Computed values

- ordered OsSi0.75Ge0.25 (space group R3, #146), same cell size and shape as V4Si3Ge: HSE06 (remark: without LO-TO splitting) maximum zone-center phonon frequency (no LO-TO splitting) 496 cm^-1
- CaNi2B2 (space group C2/c): PBEsol incompressibility 144 GPa